formula	case	theory	remark	reaction enthalpy at 298 K [eV]
reaction Co(Me-amd)2(g) + 2 SiH3N(CH3)2(g) → CoSi2(s) + 2 CH3CHNCH3(g) + 2 CH3NCH2(g) + 2 HCN(g) + 5 H2(g)	Me-amd: N,N'-dimethylacetamidinate	ωB97M-V with measured sublimation enthalpies and rev-vdW-DF2's formation energy of the solid	this method missed its lab check	3.18
reaction Ni(Me-amd)2(g) + 4 HCOOH(g) → Ni(s) + 4 HCN(g) + 8 CO(g) + 11 H2(g)	Me-amd: N,N'-dimethylacetamidinate	CCSD(T) with measured sublimation enthalpies	-	10.53
reaction Ru(hfac)2(CO)2(g) + 5/3 O3(g) → Ru(s) + 2 CF3CHO(g) + 3 CF2O(g) + CO2(g) + 4 CO(g)	hfac: hexafluoroacetylacetonate	ωB97M(2) with measured sublimation enthalpies	the same calculation in ωB97M-V missed its lab check	-9.38
reaction MoOCl4(g) + 3 SiH3CH3(g) → MoSi2(s) + SiCl4(g) + CO(g) + 6 H2(g) + 2 CH3(g)	-	CCSD(T) with measured sublimation enthalpies and rev-vdW-DF2's formation energy of the solid	-	0.09